DFT results

[r²SCAN on HSE06 geometries] tetragonal rutile SnO₂, F_O-Ga_Sn complex, charge +1, spin 1/2, about Cs symmetry, nucleus: O with 1 Ga at 2.18 Å and 2 Sn at 2.20 to 2.21 Å, with the most spin: quadrupolar coupling constant χ of oxygen-17 = -9.72 MHz, net spin within the atom's Voronoi cell = 0.742 electrons